{"formula": "Ge replacing In near the interface of an amorphous HfO2 layer on amorphous In2O3", "case": "d_int = 3.1 Å (in a-In2O3, from interface #1)", "xc": "HSE06", "remark": "one site in one model; the glass itself may hold the carrier; includes a wider rearrangement of the stack; this method missed its lab check", "transition level above valence band of amorphous In2O3 (+3/+1) [eV]": 1.43}